Calculated properties

Q: What does HSE12s give for wolframite-type ScTaO4 (P2/c)?
A: The lowest optical phonon frequency at Γ (imaginary shown as negative) is 123.2 cm^-1.